| compound | symmetry | case | theory | remark | result |
|---|---|---|---|---|---|
| Ti2Ru3BiSb | R3m | 1 + 1 superlattice | r2SCAN | - | calculated density 9.981 g/cm³; average nearest-neighbor distance 2.635 Å; lattice parameter a 4.440 Å; length of lattice vector c 21.33 Å; average bond length from Sb to its 11 closest atoms 2.904 Å; average bond length from Bi to its 11 closest atoms 2.878 Å |
| RaN2 | C2/c | - | HSE06 | doubtful: it includes the strain energy of another functional's geometry | formation energy -0.28 eV/atom |
| CaCoAuGe$_{2}$ | I$\bar{4}$m2 | - | HSE06 | - | computed energy band gap 0.00 eV |
| Ag$_{2}$InGaO$_{4}$ | P2/m | 1:1 superlattice | HSE06 | - | formation energy -1.19 eV/atom |